Ni3Rh4 (Immm) by r2SCAN => per-atom electron population of the occupied Ni(3d) states 8.7, barycentre of the filled part of the Ni 3d band referenced to the Fermi energy -2.26 eV, per-atom electron population of the occupied Rh(4d) states 8.2, barycentre of the filled part of the Rh 4d band referenced to the Fermi energy -3.04 eV
Zr3Pd2Al4 (C2/m) by r2SCAN => imaginary part of the interband dielectric function at 0.5 eV 75, imaginary part of the interband dielectric function at 0.75 eV 41, imaginary part of the interband dielectric function at 1 eV 27, imaginary part of the interband dielectric function at 1.25 eV 20, imaginary part of the interband dielectric function at 1.5 eV 21, imaginary part of the interband dielectric function at 2 eV 19
Ti8WBi2 (C2/m) by r2SCAN => average Bader volume of Ti 14.2 Å³, average Bader volume of W 28.9 Å³, average Bader volume of Bi 31.8 Å³
Y3Mg2VS8 (R-3m) by r2SCAN => formation energy per atom -1.93 eV atom⁻¹
Cs3TlF6 (I4/mmm) by r2SCAN => slope of Eg versus pressure -80.6 meV/GPa, calculated band gap volume deformation potential 1.72 eV, calculated aV (lowest direct gap) -2.03 eV, bulk modulus 21.3 GPa
AuSbAs2 (R3m) by r2SCAN => real part of the dielectric constant at a wavelength of 633 nm -41, imaginary part of the relative permittivity at 633 nm 20
Cs2CmF6 (P-3m1) by r2SCAN => nearest-neighbour distance d(Cm–F) 2.15 Å, minimum Cs–F interatomic distance 3.06 Å
La6PdIn3 (P2_1/m) by r2SCAN => average Bader volume of La 27.3 Å³, average Bader volume of Pd 32.1 Å³, average Bader volume of In 36.7 Å³
Sc3Pd2Si3 (Cmcm) by r2SCAN => L* 75, CIELAB a* -2, CIELAB b* (+ yellow, − blue) 5, metric chroma C*ab 5
Hf4RuRh3 (I4/mmm) by r2SCAN => imaginary part of the interband dielectric function at 3 eV 11, imaginary part of the interband dielectric function at 5 eV 14
MnRu4Ge3 (I4/mmm) by r2SCAN => volume scaling exponent of the magnetic moment 0.71, bulk modulus 228 GPa
Na3PdIn3O8 (R-3m) by r2SCAN => per-atom electron population of the occupied Pd(4d) states 7.9, centroid of the occupied Pd 4d PDOS (E_VBM = 0) -3.21 eV, per-atom electron population of the occupied In(5s) states 0.6, centroid of the occupied In 5s PDOS (E_VBM = 0) -4.50 eV, per-atom electron population of the occupied In(5p) states 0.7, centroid of the occupied In 5p PDOS (E_VBM = 0) -3.01 eV
RhIr2 (Immm) by r2SCAN => calculated electronic band gap Eg with SOC included 0.00 eV
Co3Ni5 (Pmm2) by r2SCAN => rigidity modulus 86.0 GPa, modulus of elasticity 229 GPa, Poisson's ratio (μ) 0.33, mass density 9.23 g cm⁻³, bulk modulus 223 GPa, Ranganathan–Ostoja-Starzewski anisotropy index 0.41
Ti6IrSn (Pm-3) by r2SCAN => volume scaling exponent of the magnetic moment 11.4, bulk modulus 141 GPa
Ba3Ta6Si4O26 (P-62m) by r2SCAN => me* (DOS) 3.3 m₀, effective density of states in the conduction band at room temperature 1.5e+20 cm⁻³, energy separation between the two lowest conduction bands 0.23 eV, hole effective mass mp* 7.7 m₀, hole DOS effective mass 14 m₀, effective density of states for holes at room temperature 1.3e+21 cm⁻³
SrPd5Sb3 (Cmcm) by r2SCAN => formation energy per atom -0.65 eV atom⁻¹
Y3GeS2 (Immm) by r2SCAN => bare Drude plasma energy 4.14 eV, lowest principal unscreened plasma frequency 3.94 eV, lowest plasmon energy 16.90 eV, total solar absorptance of an opaque surface 60 %, visible light transmittance of a 10 nm film 49 %, bandwidth of hyperbolic dispersion 0.00 eV
NiSO3·6H2O (R3) by r²SCAN+U+rVV10 => average spin moment per Ni atom including induced moments 2 μ_B
Cs4UNp3Se8 (R-3m) by HSE06 => calculated bandgap 0.65 eV
SmZn3 (Pnma) by r2SCAN => imaginary part of the interband dielectric function at 3 eV 16, imaginary part of the interband dielectric function at 5 eV 7.3
TcOCl2 (C2/m) by r²SCAN+rVV10 => formation energy per atom -1.23 eV atom⁻¹
PtCu4Zn5 (P4/mmm) by r2SCAN => Fermi-level density of states g(EF) in the presence of SOC 0.24 per eV per atom, SOC-corrected cohesive energy 3.00 eV atom⁻¹
Pd14AlSn (P4/mmm) by r2SCAN => L* 84, CIELAB a* 2, CIELAB b* (+ yellow, − blue) 4, metric chroma C*ab 5